DFT results

low-density amorphous InGaZnO$_4$ (4.75 g/cm³), O atom (bonded to 2 In and 1 Ga; 2.55 Å from the defect) at an O vacancy holding one H (charge +1; as H on metal; the missing O was bonded to 2 In and 1 Ga; nearest metals Ga at 1.7 Å, In at 2.1 Å, Zn at 3.3 Å, In at 3.4 Å and In at 3.6 Å)
functional: DFT (r2SCAN)
remark: such values missed their lab check; a learned potential made the glass; includes a lasting rearrangement of the glass
¹⁷O quadrupolar coupling constant C_Q: 6.16 MHz
quadrupolar asymmetry: 0.04